- non-polar orthorhombic (Pbcn) HfO2 with Gd on 3.12% of the cation sites and Ta on 3.12% of the cation sites, stress-free, one quasi-random Hf30GdTaO64 cell: r²SCAN+rVV10 (remark: not checked against measurements) energy referenced to the polar Pca21 structure 62.0 meV per formula unit
- OH-terminated amorphous InGaZnO4 (6.9 OH/nm²), reaction O-H* + O-HfCl3* → (O)2HfCl2* + HCl (later ligand exchange; following O-H* + HfCl4 → O-HfCl3* + HCl; the grafted Hf is bonded to one O and one OH of the surface), 1.16 nm² cell: RPBE//r²SCAN+rVV10 (remark: not checked against measurements; one patch of a glass that a learned potential made) reaction energy to the separated products 1.05 eV, overall reaction energy to separated products, best site found 0.56 eV
- hexagonal La2O3 (P-3m1), Si on La's site next to a vacancy of O, in its lowest form at each charge: r²SCAN (remark: not checked against measurements) (3+/2+) level relative to the valence band maximum 2.95 eV, pressure coefficient of the energy separation from the VBM up to the (+3/+2) level -10 meV/GPa, pressure derivative of the (+3/+2) level depth below the conduction-band minimum 12 meV/GPa
- ZrO2(-111) (monoclinic, clean surface), I atom (in H2ISi; bonded to Si, and to Zr of the surface) of reacted SiH2I2 (split into H2ISi (on O and Zr) and I (on Zr)), coverage 0.75 per nm²: r²SCAN ΔSCF on r²SCAN+rVV10 geometries (remark: not checked against measurements; other products may be lower) I 3d5/2 binding energy shift relative to I bonded to Si in gas-phase SiH2I2 -1.14 eV, ΔBE_initial(I 3d5/2) vs. I bonded to Si in SiH2I2(g) 0.05 eV, final-state effect on the I 3d5/2 core-electron binding energy shift from I bonded to Si in gaseous SiH2I2 -1.19 eV
- FSG (SiOF) with 7 at.% F (modeled as Si36F8O68), one N2 molecule, at one cell's bottleneck, in a ring of 7 Si and 7 O atoms, centred 2.2 Å from the nearest atom of the undisturbed glass, closest contact N to O 2.55 Å, at the transition state: r²SCAN+rVV10 (remark: the glass is a bond-switching model) largest harmonic wavenumber of the guest species with the host immobilized 2480 cm^-1, harmonic wavenumber ν̃ of the 2nd highest guest mode in a rigid glass matrix 280 cm^-1, 3rd highest harmonic vibrational wavenumber of the guest in the rigid glass 210 cm^-1, 4th highest harmonic frequency of the guest (host atoms fixed) 180 cm^-1, 5th highest harmonic frequency of the guest (host atoms fixed) 160 cm^-1
- reaction 1/2 CoSi(s) + SiH2Cl2(g) → 1/2 CoSi2(s) + 1/2 SiCl4(g) + H2(g): rev-vdW-DF2 (remark: not checked against measurements) electronic energy change of the reaction, ΔE -0.19 eV, Gibbs free energy of reaction at 200 °C and 1 bar partial pressure of each gas -0.37 eV, Gibbs free energy of reaction at 300 °C and 1 bar partial pressure of each gas -0.40 eV, Gibbs free energy of reaction at 400 °C and 1 bar partial pressure of each gas -0.44 eV
- an isolated pair of neutral As and Y atoms, lowest electronic state found: scalar-relativistic r²SCAN energy spacing of the two most stable electronic configurations identified at an interatomic distance of 2 Å 0.36 eV, energy spacing of the two most stable electronic configurations identified at an interatomic distance of 2.2 Å 0.55 eV
- amorphous indium gallium oxide with an atomic In:Ga ratio of 1:1, O atom (bonded to 1 In and 2 Ga; 3.19 Å from the defect) at an O vacancy holding one H (charge +1; as H on metal; the missing O was bonded to 2 In and 1 Ga; nearest metals In at 1.8 Å, In at 2.0 Å, Ga at 2.8 Å, In at 3.6 Å and Ga at 3.7 Å): r²SCAN (remark: not checked against measurements; a learned potential made the glass; includes a lasting rearrangement of the glass; without the cell's charged background, about 0.2 eV higher per unit of positive charge; with the core hole its sign may differ) initial-state O 1s core-level binding energy shift relative to the O average in the defect-free film 0.19 eV, initial-state contribution to the O 1s binding energy shift, referenced to the same atom with no defect present 0.18 eV
- α-cristobalite SiO2(101) slab with single (Q3) silanols at a coverage of 4.9 nm⁻², C atom (in C5H13O2Si; bonded to 3 H and O; one of 2 alike) of the adsorbed product of the step O-H* + Si(nPr)(OMe)3 → O-Si(nPr)(OMe)2* + MeOH, coverage 0.61 per nm²: r²SCAN on r²SCAN+rVV10 geometries (remark: the product may have lower forms) initial-state Bader charge of C (no core hole) 0.49 e, final-state Bader charge of C, including the core-hole charge -0.56 e, Bader electron gain ΔN of the adsorbate in response to core ionization (overestimates the transferred charge) 0.08, difference between the highest and lowest initial-state C 1s shifts of like atoms 0.12 eV
- oxygen vacancy in amorphous indium–gallium oxide (In:Ga atomic ratio 1:5), mean over sites: r²SCAN (remark: a learned potential made the glass; probably too shallow; leaves out levels buried in the valence band, so may be too shallow) Ed − EC (filled KS defect level), q = 0 -1.33 eV
- bare Mo(110) slab, C atom (bonded to 2 H, C and Si) of intact adsorbed Si(nPr)Cl3, coverage 0.89 per nm²: r²SCAN on r²SCAN+rVV10 geometries (remark: at best metastable, as a reacted form is lower) initial-state Bader charge of C (no core hole) -0.83 e, final-state Bader charge of C, including the core-hole charge -1.44 e, Bader electron gain ΔN of the adsorbate in response to core ionization (overestimates the transferred charge) 0.46
- W (Im-3m), free-standing 0.94 nm diameter [111] nanowire, 12 atoms per repeat: r²SCAN density of states at the Fermi level 0.979 states/(eV atom)
- amorphous In-Ga-Zn-O (In:Ga:Zn = 1:1:4), In atom (bonded to 5 O; 3.00 Å from the defect) at interstitial H (charge +1; as a hydroxyl; nearest metals Zn at 2.4 Å, Ga at 2.5 Å, Zn at 2.7 Å, Zn at 2.7 Å and Zn at 2.7 Å): LAK on r²SCAN geometries (remark: such values missed their lab check, which had only other elements; a learned potential made the glass; includes a lasting rearrangement of the glass) ¹¹⁵In quadrupolar coupling constant C_Q -192 MHz
- Nb(CH3)3Cl2* + H* → Nb(CH3)2Cl2* + CH4* on Si-terminated NbSi2(10-12): optB88-vdW//rev-vdW-DF2 (remark: the same calculation in rev-vdW-DF2 missed its lab check) E_act vs. separately adsorbed reactants 0.81 eV
- polar dissociation of an isolated Nb(O)H3 molecule by electron impact to isomerized Nb(O)H2⁺ and H⁻: B2GP-PLYP-D3(BJ)//ωB97X-D3(BJ) (remark: not checked against measurements; a ground state's spin is unsure) thermodynamic threshold (T = 0 K) 10.18 eV
- gas-phase dissociation GaMe(NH2)2 → GaMe(NH2) + NH2: PBE0-D3(BJ)//ωB97X-D3(BJ) (remark: not checked against measurements) bond dissociation energy (BDE) at 0 K 3.74 eV
- isolated neutral B–Sn atom pair, lowest electronic state found, positive if the Sn end is positive: scalar-relativistic r²SCAN dipole moment at R = 0.125 Å 0.94 D, dipole moment at R = 0.15 Å -0.24 D, dipole moment at R = 0.2 Å -0.73 D, dipole moment at R = 0.25 Å 0.67 D, dipole moment at R = 0.3 Å 0.50 D, dipole moment at R = 0.35 Å 0.11 D
- bare cubic TaN(100), distorted, S atom (bonded to H and C, and to Ta of the surface) of intact adsorbed EtSH, coverage 0.65 per nm²: RPBE ΔSCF on r²SCAN+rVV10 geometries (remark: not checked against measurements; the thin slab distorts; the surface is metastable, as it has a lower form; the slab is probably too thin, so it may be 0.4 eV off) core-level S 2p3/2 binding-energy shift (relative to S bonded to H and C in gaseous EtSH, after adding the adsorbate-free surface's work function) -1.79 eV
- B2H6 adsorbed on Si(111), with one H on each top Si atom, coverage 0.87 per nm², intact: r²SCAN+rVV10 (remark: not checked against measurements) adsorption energy (negative if bound) -0.15 eV
- dissociative electron capture by gaseous MoO2H2 to give Mo(O)H2⁻ and atomic oxygen: r²SCAN-D4//ωB97X-D3(BJ) (remark: not checked against measurements; a ground state's spin is unsure) thermodynamic threshold (T = 0 K) 5.45 eV
- amorphous In-Ga-Zn-O (In:Ga:Zn = 4:2:3), O atom (bonded to 1 In and 2 Zn; 3.69 Å from the defect) at interstitial H (charge -1; as a hydroxyl; nearest metals Zn at 2.6 Å, In at 2.6 Å, In at 2.7 Å, Ga at 2.8 Å and Ga at 3.1 Å): r²SCAN (remark: not checked against measurements; a learned potential made the glass; it may ionize in a larger cell; metals trap two of the electrons, and in HSE06 such forms are almost never as stable as charge +1; without the cell's charged background, about 0.2 eV higher per unit of positive charge; with the core hole its sign may differ) initial-state O 1s core-level binding energy shift relative to the O average in the defect-free film -0.34 eV, initial-state contribution to the O 1s binding energy shift, referenced to the same atom with no defect present 0.11 eV
- the gas-phase dissociation SeMe(iPr)⁺ → SeMe⁺ + iPr: ωB97M-V//ωB97X-D3(BJ) (remark: not checked against measurements) D(0 K) 3.30 eV
- isolated neutral Pd–W atom pair, lowest electronic state found, relative to the separate atoms: scalar-relativistic LDA (remark: not checked against measurements) interatomic potential at 0.9 Å 388.8 eV, interatomic potential at 1 Å 232.9 eV
- 4H-SiC, point defect C_i, 4H polytype, charge 0, spin 1, about Cs symmetry: r²SCAN on HSE06 geometries spin population summed over all C atoms 1.62 electrons, spin population summed over all Si atoms 0.38 electrons